Calculated properties

r²SCAN run on SnRh5B2 [Immm, #71] finished: Drude plasma frequency = 3.79 eV, vF,rms = 3.67 ×10⁵ m/s, ρ0 × λ = 13.3 ×10⁻¹⁶ Ω m², minimum plasma frequency = 3.61 eV, largest principal plasma frequency = 3.98 eV, ρλ along the most favorable axis = 12.6 ×10⁻¹⁶ Ω m²
r²SCAN+U run on Sr8Cr3RuO16 [I422] finished: net magnetization = 0.00 Bohr magnetons per atom
r²SCAN run on ytterbium fluoride selenite (Yb(SeO3)F) [P-1, #2] finished: electron effective mass = 21.00 m_e
r²SCAN+rVV10 shifted to the HSE06 gap run on Be2(BO3)(OH)·H2O [P1, #1] finished: refractive index in the long-wavelength limit = 1.53, electronic dielectric constant = 2.35, n(589 nm) = 1.54, long-wavelength birefringence = 0.088, double refraction for 589 nm light = 0.091, Abbe number = 92 [lab value: Be2(BO3)(OH)(H2O) (berborite): refractive index 1.58 (at 589 nm)]
r²SCAN run on Sn3AuK [I4mm, #107] finished: ΔHf = -0.27 eV atom⁻¹
HSE06 run on Mg2OSe [Pmmn, #59] finished: theoretical minimum direct band gap = 3.62 eV, theoretical electronic band gap Eg with SOC included = 3.55 eV
r²SCAN+rVV10 run on UMnTe3 [Cmcm, #63] finished: cell volume per atom = 28.2 Å3/atom
r²SCAN run on Sn2PtLa2 [C2/m, #12] finished: interband ε2 at 0.5 eV = 41, interband ε2 at 0.75 eV = 25, interband ε2 at 1 eV = 21, interband ε2 at 1.25 eV = 21, interband ε2 at 1.5 eV = 19, interband ε2 at 2 eV = 19
r²SCAN run on ZrLaSbO6 [P312, #149] finished: ratio of bulk to shear moduli (K/G) = 2.47, longitudinal sound velocity vL = 6.09 km s⁻¹, transverse wave speed cT = 3.12 km s⁻¹, mean sound velocity vm = 3.50 km s⁻¹, characteristic Debye temperature Θ = 426 K, amorphous limit of the lattice thermal conductivity = 1.2 W/(m K)
r²SCAN+U run on MoCoF6 [R-3, #148] finished: μ0M = 0.11 T
r²SCAN run on germanium(IV) oxide (GeO2) [P1, #1] finished: E_hull = 132 meV/atom, cohesive energy of the solid = 4.87 eV atom⁻¹, volumetric mass density = 3.51 g cm⁻³ [lab value: GeO2 (phase not stated): cohesive energy 5.01 eV per atom (heats of formation); GeO2 (α, tetragonal, P42/mnm): density 6.239 g/cm³ (293 K)]
r²SCAN run on Ga2Zr5Si [I4/mcm, #140] finished: ΔHf = -0.62 eV atom⁻¹